| Formula | Space group | Method | Average nearest-neighbor distance at the 3-coordinate Ga site [Å] |
|---|---|---|---|
| monoclinic GaAl₃N₃Sb | Cm, no. 8 | r2SCAN | 2.408 |
| monoclinic GaBN₂ | C2/m, no. 12 | r²SCAN+rVV10 | 1.805 |